Calculated properties

We ran DFT-LDA on Pb<sub>5</sub>S<sub>3</sub>SeTe in #160 (remark: doubtful: it includes the strain energy of another functional's geometry) and found that its heat of formation is -0.52 eV atom⁻¹. When In3AlO6 in Cm is calculated with DFT (PBE) (remark: doubtful: it includes the strain energy of another functional's geometry), the heat of formation is -1.87 eV atom⁻¹. When AlGa<sub>2</sub>InSbAs<sub>3</sub> in #8 is calculated with DFT-LDA, the heat of formation is -0.25 eV atom⁻¹. When Sn<sub>2</sub>TiSiO<sub>8</sub> in #156 is calculated with DFT (PBE) (remark: doubtful: it includes the strain energy of another functional's geometry), the heat of formation is -1.88 eV atom⁻¹. We ran LAK on wurtzite CdSe in P63mc (remark: doubtful: it includes the strain energy of another functional's geometry) and found that its heat of formation is -0.76 eV atom⁻¹. In experiments on it, the formation enthalpy is -143.8 kJ/mol (α, 298.15 K, second law evaluation, transpiration vapour pressure). When NiRu<sub>2</sub> in #164 is calculated with DFT (PBEsol), the heat of formation is 0.16 eV atom⁻¹. When InAl<sub>3</sub>Cd<sub>2</sub>O<sub>8</sub> in #166 is calculated with DFT-LDA, the heat of formation is -2.66 eV atom⁻¹. When MoPBr in #186 is calculated with MACE-MPA-0 (machine-learned potential) (remark: doubtful: it includes the strain energy of another functional's geometry), the heat of formation is -0.10 eV atom⁻¹. We ran DFT (r2SCAN) on a sheet of WMoO4 in Cm (1 layer) (remark: doubtful: it includes the strain energy of another functional's geometry) and found that its heat of formation is -2.05 eV atom⁻¹. When HfTiCo3GeSi3 in Pm is calculated with DFT-LDA (remark: doubtful: it includes the strain energy of another functional's geometry), the heat of formation is -0.52 eV atom⁻¹. We ran DFT (PBEsol) on Bi<sub>2</sub>PbSnFe<sub>12</sub> in #187 and found that its heat of formation is 0.23 eV atom⁻¹. We ran SevenNet-0 (machine-learned potential) on CoCuSi4 in R-3m (remark: doubtful: it relaxed to a cell whose proportions differ from the given one's by over 8%) and found that its heat of formation is -0.22 eV atom⁻¹.